First-principles data

a crystalline TaC gate on a-ZrO2, with 7 O/nm² at the interface was studied in r²SCAN (remark: a learned potential made the glass; this method failed its lab check), where its Φ_m,eff equals 3.746 eV. a crystalline CdNb gate on a-HfO2 was studied in r²SCAN (remark: a learned potential made the glass; this method failed its lab check), where its Φ_m,eff equals 3.701 eV. Within r²SCAN, crystalline Zr on amorphous HfO2 with 7 O/nm² between them (remark: a learned potential made the glass; this method failed its lab check) is found to have a Φ_m,eff of 3.557 eV. Y3Cd on amorphous Al2O3 was studied in r²SCAN (remark: a learned potential made the glass; this method failed a lab check: effective work function on HfO₂), where its Φ_m,eff equals 3.477 eV. largely disordered BaPt on amorphous ZrO2 with 7 O/nm² between them was studied in r²SCAN (remark: a learned potential made the glass; this method failed its lab check), where its Φ_m,eff equals 3.873 eV. Within r²SCAN, a largely disordered BaLa gate on a-ZrO2 (remark: a learned potential made the glass; this method failed its lab check) is found to have a Φ_m,eff of 3.585 eV. a crystalline HfWC2 gate on a-ZrO2, with 4.5 O/nm² at the interface was studied in r²SCAN (remark: a learned potential made the glass; this method failed its lab check), where its Φ_m,eff equals 3.734 eV. Within r²SCAN, a crystalline RuTi gate on a-ZrO2, with 7 O/nm² at the interface (remark: a learned potential made the glass; this method failed its lab check) is found to have a Φ_m,eff of 3.821 eV. a crystalline TaZrC2 gate on a-Al2O3 was studied in r²SCAN (remark: a learned potential made the glass; this method failed its lab check), where its Φ_m,eff equals 3.967 eV. Within r²SCAN, a crystalline Ag gate on a-Al2O3, with 4.5 O/nm² at the interface (remark: a learned potential made the glass; this method failed its lab check) is found to have a Φ_m,eff of 5.735 eV. Within r²SCAN, a RhV gate on a-ZrO2 (remark: a learned potential made the glass; this method failed a lab check: effective work function on HfO₂) is found to have a Φ_m,eff of 4.159 eV. an IrMn gate on a-SiO2 was studied in r²SCAN (remark: a learned potential made the glass), where its Φ_m,eff equals 4.645 eV, its work function of the separated electrode equals 4.862 eV and its unrelaxed W_sep equals 0.851 J/m^2. Within r²SCAN, largely disordered Pt3Zr on amorphous ZrO2 with 4.5 O/nm² between them (remark: a learned potential made the glass; this method failed its lab check) is found to have a Φ_m,eff of 4.738 eV. a Ti3Re gate on a-Al2O3 was studied in r²SCAN (remark: a learned potential made the glass; this method failed a lab check: effective work function on HfO₂), where its Φ_m,eff equals 3.553 eV. Within r²SCAN, a largely disordered AlZn gate on a-ZrO2 (remark: a learned potential made the glass; this method failed its lab check) is found to have a Φ_m,eff of 3.623 eV. Within r²SCAN, a HfTi gate on a-ZrO2 (remark: a learned potential made the glass; this method failed a lab check: effective work function on HfO₂) is found to have a Φ_m,eff of 3.685 eV. Within r²SCAN, a crystalline Ta3Pt gate on a-Al2O3, with 2 O/nm² at the interface (remark: a learned potential made the glass; this method failed its lab check) is found to have a Φ_m,eff of 4.248 eV. a largely disordered VZr gate on a-HfO2, with 7 O/nm² at the interface was studied in r²SCAN (remark: a learned potential made the glass; this method failed its lab check), where its Φ_m,eff equals 3.435 eV. a largely disordered LaW gate on a-Al2O3, with 2 O/nm² at the interface was studied in r²SCAN (remark: a learned potential made the glass; this method failed its lab check), where its Φ_m,eff equals 3.065 eV. a Ni3Pt gate on a-HfO2 was studied in r²SCAN (remark: a learned potential made the glass; this method failed a lab check: effective work function on HfO₂), where its Φ_m,eff equals 4.544 eV. a crystalline Hf3TaC4 gate on a-ZrO2 was studied in r²SCAN (remark: a learned potential made the glass; this method failed its lab check), where its Φ_m,eff equals 3.892 eV. a SnTi gate on a-HfSiO4 was studied in r²SCAN (remark: a learned potential made the glass; this method failed a lab check: effective work function on HfO₂), where its Φ_m,eff equals 4.145 eV. Within r²SCAN, a crystalline Hf3ScN4 gate on a-Al2O3 (remark: a learned potential made the glass; this method failed its lab check) is found to have a Φ_m,eff of 2.880 eV. Pt3Cu on amorphous HfO2 was studied in r²SCAN (remark: a learned potential made the glass; this method failed a lab check: effective work function on HfO₂), where its Φ_m,eff equals 4.897 eV.